Simulation summary

layered Li₂MnO₃ by PET-OMATPES, in a cluster expansion on structures that the potential relaxed and DFT didn't => disordering temperature by a learned potential's cluster expansion 3008 K, ordering energy by a learned potential's cluster expansion 158 meV per atom
TiCuSi [Pnma], pair: Cu Si by PET-MAD, in a cluster expansion on structures that the potential relaxed and DFT didn't => disordering temperature by a learned potential's cluster expansion 3420 K, temperature of full disorder by a learned potential's cluster expansion 3745 K, share of antisites at 1000 K by a learned potential's cluster expansion 0.0 %, ordering energy by a learned potential's cluster expansion 169 meV per atom
Fe₂Ir₂Al [I4/mmm], pair: Al Fe by PET-OMATPES, in a cluster expansion on structures that the potential relaxed and DFT didn't => disordering temperature by a learned potential's cluster expansion 3429 K, share of antisites at 1000 K by a learned potential's cluster expansion 1.6 %, ordering energy by a learned potential's cluster expansion 116 meV per atom
lithium manganese dioxide [P2₁/c], pair: Li Mn by PET-OMATPES, in a cluster expansion on structures that the potential relaxed and DFT didn't => disordering temperature by a learned potential's cluster expansion 1420 K, temperature of full disorder by a learned potential's cluster expansion 1446 K, share of antisites at 1000 K by a learned potential's cluster expansion 0.6 %, ordering energy by a learned potential's cluster expansion 57 meV per atom
LaIr3Ge2 [P6/mmm], pair: Ge Ir by PET-MAD, in a cluster expansion on structures that the potential relaxed and DFT didn't (remark: or higher) => disordering temperature by a learned potential's cluster expansion 4000 K, temperature of full disorder by a learned potential's cluster expansion 4000 K
Ti₂Rh₄GaSb [P4/mmm], pair: Ga Sb by PET-MAD, in a cluster expansion on structures that the potential relaxed and DFT didn't => disordering temperature by a learned potential's cluster expansion 410 K, temperature of full disorder by a learned potential's cluster expansion 460 K, share of antisites at 1000 K by a learned potential's cluster expansion 50 %, ordering energy by a learned potential's cluster expansion 10 meV per atom
PbMnTeO₆ [P312], pair: Mn Te by PET-OMATPES, in a cluster expansion on structures that the potential relaxed and DFT didn't => disordering temperature by a learned potential's cluster expansion 2170 K, temperature of full disorder by a learned potential's cluster expansion 2451 K, share of antisites at 1000 K by a learned potential's cluster expansion 0.0 %, ordering energy by a learned potential's cluster expansion 50 meV per atom
Ti6PdSb2 [P-62m], pair: Pd Sb by PET-MAD, in a cluster expansion on structures that the potential relaxed and DFT didn't => disordering temperature by a learned potential's cluster expansion 2338 K, share of antisites at 1000 K by a learned potential's cluster expansion 5.0 %, ordering energy by a learned potential's cluster expansion 45 meV per atom
ScMnCo₄ [F4̄3m], pair: Mn Sc by PET-OMATPES, in a cluster expansion on structures that the potential relaxed and DFT didn't => disordering temperature by a learned potential's cluster expansion 1160 K, temperature of full disorder by a learned potential's cluster expansion 1220 K, share of antisites at 1000 K by a learned potential's cluster expansion 7.5 %, ordering energy by a learned potential's cluster expansion 26 meV per atom
PmAu₄Zn₂ [I4/mmm], pair: Au Zn by PET-OMat, in a cluster expansion on structures that the potential relaxed and DFT didn't => disordering temperature by a learned potential's cluster expansion 1470 K, share of antisites at 1000 K by a learned potential's cluster expansion 15.3 %, ordering energy by a learned potential's cluster expansion 78 meV per atom
K₂YCuSb₂ [P4̄m2], pair: Cu Y by PET-MAD, in a cluster expansion on structures that the potential relaxed and DFT didn't => disordering temperature by a learned potential's cluster expansion 2391 K, temperature of full disorder by a learned potential's cluster expansion 2615 K, share of antisites at 1000 K by a learned potential's cluster expansion 0.0 %, ordering energy by a learned potential's cluster expansion 76 meV per atom